Calculated properties

Zr₂RuPd intermetallic (space group P4/mmm) was studied in HSE06 hybrid DFT, where its mean density of states in a window of roughly ±0.4 eV centred on EF equals 0.654 states/eV per atom.
Within sX-LDA, the (100) surface of cesium beryllium fluoride (CsBeF₃) (space group P2₁2₁2₁) (9.6 Å film) is found to have a valence band maximum below the vacuum level of 9.07 eV.
ZrTi₄Co intermetallic (space group P4/mmm) was studied in MACE-MPA-0 (machine-learned potential), where its G_VRH equals 34.85 GPa, its Hill Young's modulus EH equals 95.89 GPa, its C11 equals 224.3 GPa, its C12 equals 81.15 GPa, its C13 equals 108.7 GPa and its C33 equals 136.4 GPa.
A neutral Xe interstitial in Y3Fe4Si4 (space group I-43m) (33-atom cell, from the pure elements) was studied in DFT (PBEsol), where its defect formation energy equals 8.19 eV.